First-principles data

Within r2SCAN+rVV10, monoclinic HfO<sub>2</sub> (P21/c) alloyed with Mg and Mo at 6.25% and 6.25% of the metal sites, respectively (zero pressure, one Hf<sub>28</sub>Mg<sub>2</sub>Mo<sub>2</sub>O<sub>64</sub> SQS) is found to have a monoclinic angle of 99.1 degrees and a volume per cation site of 33.89 Å³.
Within r2SCAN+rVV10, monoclinic Hf<sub>0.5</sub>Zr<sub>0.5</sub>O<sub>2</sub> of space group P21/c doped with Y at a 6.25% cation-site fraction and Cl at a 3.12% anion-site fraction (zero pressure, one Hf<sub>15</sub>Zr<sub>15</sub>Y<sub>2</sub>O<sub>62</sub>Cl<sub>2</sub> SQS) is found to have a monoclinic angle of 98.9 degrees and a volume per cation site of 35.22 Å³.
Within r2SCAN+rVV10, monoclinic ZrO<sub>2</sub> of space group P21/c doped with Y at a 3.12% cation-site fraction and Cl at a 1.56% anion-site fraction (zero pressure, one Zr<sub>31</sub>YO<sub>63</sub>Cl SQS) is found to have a monoclinic angle of 99.0 degrees and a volume per cation site of 35.30 Å³.
monoclinic HfO<sub>2</sub> (P21/c) alloyed with Mg and Mo at 3.12% and 3.12% of the metal sites, respectively (zero pressure, one Hf<sub>30</sub>MgMoO<sub>64</sub> SQS) was studied in r2SCAN+rVV10, where its monoclinic angle equals 99.2 degrees and its volume per cation site equals 34.07 Å³.